Simulation summary

amorphous In-Ga-Zn oxide (In:Ga:Zn = 3:1:2), O atom (bonded to 3 In and 1 Zn at 1.99 to 2.18 Å), defect-free, quenched sample 5
functional: r2SCAN
remark: such values missed their lab check; a learned potential made the glass; the sign means little, as η is near 1
nuclear quadrupole coupling constant C_Q of ¹⁷O: 1.41 MHz
η$_{Q}$: 0.91

InGaZnO$_{4}$ (amorphous), O atom (bonded to 1 Ga and 3 Zn; 2.94 Å from the defect) at an O vacancy holding two H (charge 0; as two H on metals; the missing O was bonded to 2 In, 1 Ga and 1 Zn; nearest metals In at 2.1 Å, Zn at 2.2 Å, Ga at 2.3 Å, In at 2.6 Å and Zn at 3.0 Å)
functional: r2SCAN
remark: such values missed their lab check; a learned potential made the glass
nuclear quadrupole coupling constant C_Q of ¹⁷O: 4.56 MHz
η$_{Q}$: 0.60

amorphous In-Ga-Zn oxide (In:Ga:Zn = 1:3:6), O atom (bonded to 1 Ga and 3 Zn; 3.90 Å from the defect) at interstitial H (charge +1; as a hydroxyl; nearest metals Ga at 2.4 Å, In at 2.6 Å, In at 2.6 Å, Zn at 2.7 Å and Zn at 2.9 Å)
functional: HSE06 on r2SCAN geometries
remark: such values missed their lab check; a learned potential made the glass
nuclear quadrupole coupling constant C_Q of ¹⁷O: -1.14 MHz

amorphous mixed oxide of indium, gallium and zinc in the atomic proportions 4:2:3, O atom (bonded to 3 In and 1 Zn; 3.70 Å from the defect) at an O vacancy holding one H (charge -1; as H on metal; the missing O was bonded to 1 In, 1 Ga and 1 Zn; nearest metals Zn at 1.8 Å, In at 1.8 Å, In at 2.8 Å, In at 2.9 Å and Ga at 3.1 Å)
functional: r2SCAN
remark: such values missed their lab check; a learned potential made the glass; metals trap two of the electrons, and in HSE06 such forms are almost never as stable as charge +1
nuclear quadrupole coupling constant C_Q of ¹⁷O: 2.14 MHz
η$_{Q}$: 0.69

amorphous oxide of In and Zn in the atomic ratio 5:1, O atom (bonded to 3 In and 1 Zn; 2.70 Å from the defect) at an O vacancy (charge +2; the missing O was bonded to 4 In; nearest metals In at 2.3 Å, In at 2.5 Å, In at 2.6 Å, In at 2.7 Å and Zn at 3.2 Å)
functional: LAK on r2SCAN geometries
remark: such values missed their lab check; a learned potential made the glass
nuclear quadrupole coupling constant C_Q of ¹⁷O: -2.28 MHz

amorphous mixed oxide of indium, gallium and zinc in the atomic proportions 2:1:3, O atom (bonded to 1 In, 1 Ga and 2 Zn; 2.65 Å from the defect) at an O vacancy holding one H (charge -1; as H on metal; the missing O was bonded to 1 In, 2 Ga and 1 Zn; nearest metals Ga at 1.3 Å, In at 1.7 Å, Zn at 2.7 Å, Ga at 3.1 Å and Zn at 3.3 Å)
functional: HSE06 on r2SCAN geometries
remark: such values missed their lab check; a learned potential made the glass; metals trap two of the electrons, and in HSE06 such forms are almost never as stable as charge +1; the sign means little, as η is near 1
nuclear quadrupole coupling constant C_Q of ¹⁷O: -3.30 MHz

amorphous oxide of Ga and Zn in the atomic ratio 1:1, O atom (bonded to 1 Ga and 3 Zn at 1.82 to 2.33 Å), quenched structure 2, no defects
functional: r2SCAN with semicore states
remark: such values missed their lab check; a learned potential made the glass; the sign means little, as η is near 1
nuclear quadrupole coupling constant C_Q of ¹⁷O: 3.42 MHz

amorphous mixed oxide of indium, gallium and zinc in the atomic proportions 2:1:1, O atom (bonded to 2 In, 1 Ga and 1 Zn; to 1 In, 1 Ga and 1 Zn without the defect; 3.11 Å from the defect) at interstitial H (charge -1; as a hydroxyl; nearest metals In at 2.7 Å, In at 2.8 Å, In at 2.9 Å, Ga at 2.9 Å and Ga at 2.9 Å)
functional: LAK on r2SCAN geometries
remark: such values missed their lab check; a learned potential made the glass; metals trap two of the electrons, and in HSE06 such forms are almost never as stable as charge +1; includes a lasting rearrangement of the glass
nuclear quadrupole coupling constant C_Q of ¹⁷O: -2.27 MHz

amorphous mixed oxide of indium, gallium and zinc in the atomic proportions 1:1:2, O atom (neighbours Ga at 1.85 Å (which has 4 O), Zn at 1.99 Å (4 O), Zn at 2.04 Å (4 O), Zn at 2.22 Å (4 O); 2.37 Å from the defect) at interstitial H (charge -1; as H on metal; nearest metals Zn at 1.7 Å, In at 1.9 Å, Zn at 2.3 Å, Zn at 2.9 Å and Ga at 3.1 Å)
functional: LAK on r2SCAN geometries
remark: such values missed their lab check; a learned potential made the glass; usually not the lowest form at this charge; includes a lasting rearrangement of the glass
nuclear quadrupole coupling constant C_Q of ¹⁷O: -3.36 MHz
η$_{Q}$: 0.67

Ga$_{2}$O$_{3}$ (amorphous), O atom (bonded to 3 Ga at 1.83 to 1.95 Å) (the higher in coupling of 2 such), quenched structure 1, no defects
functional: r2SCAN
remark: such values missed their lab check; a learned potential made the glass
nuclear quadrupole coupling constant C_Q of ¹⁷O: 4.41 MHz
η$_{Q}$: 0.70

amorphous oxide of In and Zn in the atomic ratio 1:3, O atom (bonded to 1 In and 3 Zn; 2.46 Å from the defect) at interstitial H (charge +1; as a hydroxyl; nearest metals Zn at 2.4 Å, Zn at 2.4 Å, Zn at 2.5 Å, Zn at 2.9 Å and Zn at 2.9 Å)
functional: r2SCAN
remark: such values missed their lab check; a learned potential made the glass
nuclear quadrupole coupling constant C_Q of ¹⁷O: -1.13 MHz
η$_{Q}$: 0.66

amorphous In-Ga-Zn oxide (In:Ga:Zn = 2:2:1), O atom (bonded to 2 In and 1 Ga at 1.94 to 2.20 Å), defect-free, quenched sample 8
functional: r2SCAN with semicore states
remark: such values missed their lab check; a learned potential made the glass
nuclear quadrupole coupling constant C_Q of ¹⁷O: 4.53 MHz

amorphous In-Ga-Zn oxide (In:Ga:Zn = 2:1:2), O atom (bonded to 2 In and 2 Zn at 1.91 to 2.22 Å), defect-free, quenched sample 3
functional: r2SCAN with semicore states
remark: such values missed their lab check; a learned potential made the glass
nuclear quadrupole coupling constant C_Q of ¹⁷O: 2.36 MHz

amorphous oxide of In and Ga in the atomic ratio 1:5, O atom (bonded to 1 In and 2 Ga; 2.83 Å from the defect) at interstitial H (charge -1; as H on metal; nearest metals Ga at 1.5 Å, Ga at 2.8 Å, Ga at 3.1 Å, Ga at 3.3 Å and In at 3.4 Å)
functional: r2SCAN
remark: such values missed their lab check; a learned potential made the glass; usually not the lowest form at this charge
nuclear quadrupole coupling constant C_Q of ¹⁷O: 4.74 MHz
η$_{Q}$: 0.33

amorphous mixed oxide of indium, gallium and zinc in the atomic proportions 3:1:1, O atom (bonded to 3 In and 1 Ga; 3.34 Å from the defect) at interstitial H (charge -1; as H on metal; nearest metals Zn at 1.7 Å, In at 1.9 Å, In at 3.0 Å, In at 3.3 Å and Ga at 3.4 Å)
functional: r2SCAN
remark: such values missed their lab check; a learned potential made the glass; usually not the lowest form at this charge
nuclear quadrupole coupling constant C_Q of ¹⁷O: 2.17 MHz
η$_{Q}$: 0.33

amorphous oxide of In and Zn in the atomic ratio 1:2, O atom (bonded to 2 In and 2 Zn; 3.19 Å from the defect) at an O vacancy (charge +2; the missing O was bonded to 2 In and 2 Zn; nearest metals In at 2.2 Å, Zn at 2.3 Å, Zn at 2.4 Å, In at 2.6 Å and Zn at 3.4 Å)
functional: r2SCAN
remark: such values missed their lab check; a learned potential made the glass; includes a lasting rearrangement of the glass
nuclear quadrupole coupling constant C_Q of ¹⁷O: 1.92 MHz
η$_{Q}$: 0.62